Calculated properties

five-coordinate site of ScF3(100), top Sc atom (originally bonded to 5 F) carrying 1 SCH3 (the surface has 1 F fewer), cell area 1.62 nm²
functional: r2SCAN+rVV10
remark: includes a rearrangement of the surface
net Bader charge on the Sc atom: 2.23 e
combined Bader charge of the ligands: -0.57 e
outward movement of the Sc atom: 0.02 Å
minimum Sc-surface bond length: 2.00 Å
number of bonds still linking the Sc atom to the surface: 5